Crystal; Symmetry; Functional; Calculated smallest direct gap [eV]; ρ [g/cm^3]; Signed distance to the hull of all other phases (positive above) [meV atom⁻¹]
Sc2CS; P63/mmc; HSE06 hybrid DFT; 1.31; 3.65; -68